Compound, Symmetry, Case, Functional, Remark, Result
Ir₂PtCuAl₈, P422, "neutral Ir-site vacancy (next to 8 Al and 2 Cu), 24-atom cell, from the pure elements", DFT-r2SCAN, -, defect formation enthalpy ΔHf 2.87 eV
Mn₂Co₂₁B₆, Fm-3m, -, HISS, -, electronic density of states near the Fermi level (within about 0.4 eV) 0.203 states/eV per atom; degree of spin polarisation around EF -12.46 %; largest on-site spin moment 4.019 μB
Ba₃Ga₄Si₂, C2/m, "neutral native Si interstitial, 27-atom cell, from the pure elements", DFT-PBEsol, -, defect formation enthalpy ΔHf 1.03 eV
MnIr₄, I4/m, -, DFT (LDA), not the ground state, magnetic moment per atom 0.43 μ_B/atom
ordered In₀.₆Al₀.₄N, R-3m, "neutral N-site vacancy (site 3 of 3), 40-atom cell, from the pure elements", DFT-PBEsol, -, defect formation enthalpy ΔHf 2.55 eV
MnCo₅Ni₄, Pmmm, -, HISS, -, magnetic moment per atom 1.80 μ_B/atom
SrRh₆Ge₃Si, P-6m2, "Sb on the Si site, 1 in 6", DFT-HSE06, -, electronic density of states near the Fermi level (within about 0.4 eV) 0.280 states/eV per atom
Ir5CoAl4, P4/mmm, -, PET-OMat-S (machine-learned potential), -, min. optical phonon freq. at Γ (imag. as negative) 63.01 cm^-1